interstitial oxygen near the interface between amorphous Al2O3 and the underlying amorphous SiO2, 5.5 Å from interface 1 in a-SiO2, bonded to 2 Si for q = +1 and to 2 Si for q = -2 | r2SCAN meta-GGA (remark: one site in one model; one charge is only metastable; the defect moves or rebonds away from this site; not converged with the cell's size; the same calculation in HSE06 missed its lab check) | E_t − E_v (+1/0), a-Al2O3 -0.43 eV